Calculated properties

With PBEsol, we obtain for SnMgP2 in I-42d (remark: without LO-TO splitting) a highest zone-center phonon of 359 cm⁻¹.

Calculations on AlIn2As2Sb in I-4m2 (at 4.5 GPa) with PET-MAD-S 1.6 (machine-learned potential) yield a volume of 26.5 Å³ per atom.